First-principles data

## Ta2MnAl3 [R-3m]
r2SCAN results
electrons per atom (filled shells, Ta 5d): 4.1
band centre from the Fermi level (filled shells, Ta 5d): -1.99 eV
electrons per atom (filled shells, Mn 3d): 5.8
band centre from the Fermi level (filled shells, Mn 3d): -2.45 eV
electrons per atom (filled shells, Al 3p): 2.4
band centre from the Fermi level (filled shells, Al 3p): -3.85 eV

## Ca4RuIr2 [C2/m]
r2SCAN results
plasma frequency: 3.72 eV
rms Fermi velocity: 6.43 ×10⁵ m/s
resistivity times mean free path: 25.3 ×10⁻¹⁶ Ω m²
lowest plasma frequency: 1.73 eV
highest plasma frequency: 5.95 eV
resistivity times mean free path along best axis: 10.5 ×10⁻¹⁶ Ω m²

## Y2IrAl3 [P63/mmc]
r2SCAN results
states at the Fermi level: 0.32 per eV per atom

## CuAgAl [P21/m]
r2SCAN results
mean Bader basin volume (Cu): 14.5 Å³
mean Bader basin volume (Ag): 19.0 Å³
mean Bader basin volume (Al): 9.9 Å³

## YMgPd5As2 [P4/mmm]
r2SCAN results
nearest neighbours (As–As): 2.43 Å
nearest neighbours (Pd–As): 2.44 Å
nearest neighbours (Mg–Pd): 2.80 Å
nearest neighbours (Pd–Pd): 2.80 Å
nearest neighbours (Y–As): 3.20 Å

## Sr2Sn(Se4)(OH)6·6H2O [P-1]
r2SCAN+rVV10 results
electron mass (at 2° from a): 0.20 m_e
electron mass (at 13° from the normal to the ac plane): 0.96 m_e

## Ba3Si3ON5Cl [Cc]
r2SCAN results
formation energy: -1.78 eV/atom

## V3CoNi4 [I4/mmm]
r2SCAN results
plasma frequency: 3.87 eV
rms Fermi velocity: 3.30 ×10⁵ m/s
resistivity times mean free path: 12.2 ×10⁻¹⁶ Ω m²
lowest plasma frequency: 2.74 eV
highest plasma frequency: 4.33 eV
resistivity times mean free path along best axis: 10.1 ×10⁻¹⁶ Ω m²

## Ti2Rh9Pd [P4/mmm]
r2SCAN results
unscreened plasma energy of free electrons: 4.84 eV
least unscreened plasma energy over polarisations: 3.63 eV
lowest plasmon: 9.28 eV
plasmonic quality −ε1/ε2 at 633 nm: 0.33
sunlight absorbed by an opaque piece: 27 %
daylight through a 10 nm film: 10 %

## TlMgPuCl6 [P-31c]
r2SCAN+rVV10 shifted to the HSE06 gap results
refractive index at 589 nm (across c): 1.73
refractive index at 589 nm (along c): 1.71

## Y8GeBi3Te4 [R-3m]
r2SCAN+rVV10 results
band centre from the Fermi level (filled shells, Te 5p): -4.32 eV

## Sc6Pt5Ag [Immm]
r2SCAN results
states at Fermi level with spin-orbit coupling: 0.61 per eV per atom

## C30H30HgN4 [P-1]
r2SCAN+rVV10 results
calculated least direct gap with spin-orbit coupling: 1.80 eV

## η-Mo3Fe3N [Fd-3m]
r2SCAN results
magnetisation: 1.14 T
spin polarisation at Fermi level: -3 %

## TlBi(CO3)2 [C2/c]
r2SCAN results
mean Bader basin volume (Tl): 29.1 Å³
mean Bader basin volume (Bi): 17.7 Å³
mean Bader basin volume (C): 3.2 Å³
mean Bader basin volume (O): 15.4 Å³

## BaPd2AuP [P4/nmm]
HSE06 results
calculated band gap: 0.00 eV

## Sr5CaAs4 [Immm]
r2SCAN+rVV10 results
bulk over shear modulus: 2.17
longitudinal sound speed: 3.96 km/s
transverse sound speed: 2.12 km/s
mean sound speed: 2.37 km/s
Debye temperature: 216 K
minimum lattice thermal conductivity: 0.43 W/(m K)

## MgIrNbO6 [P42nm]
r2SCAN results
electron effective mass: 5.70 m_e

## KAgSeO4 [P31c]
r2SCAN results
nearest neighbours (Se–O): 1.64 Å
nearest neighbours (Ag–O): 2.31 Å
nearest neighbours (K–O): 2.82 Å

## FeRh2Zn [P4/mmm]
r2SCAN results
largest spin moment within a sphere: 3.46 μB

## WFeCo [Imma]
r2SCAN results
plasma frequency: 3.86 eV
rms Fermi velocity: 2.50 ×10⁵ m/s
resistivity times mean free path: 9.32 ×10⁻¹⁶ Ω m²
lowest plasma frequency: 3.59 eV
highest plasma frequency: 4.01 eV
resistivity times mean free path along best axis: 8.51 ×10⁻¹⁶ Ω m²

## MnTcO4Br [C2/m]
r2SCAN+U shifted to the HSE06 gap results
refractive index at long wavelengths: 2.09
electronic permittivity: 4.37
refractive index at 589 nm: 2.37
birefringence at long wavelengths: 0.031
birefringence at 589 nm: 0.147
onset of direct absorption at 1 per μm: 2.18 eV

## La3Ta2O2N5 [I4/mmm]
r2SCAN shifted to the HSE06 gap results
calculated onset above band gap: 0.15 eV
onset of direct absorption at 10 per μm: 2.63 eV
direct absorption at 589 nm: 7.0 per μm
efficiency of an ideal solar cell 0.5 μm thick by direct absorption: 28.6 %

## Rb2LiFeF6 [Fm-3m]
HSE06 results
sizes of the largest moments within atomic spheres (Fe): 4.13 μB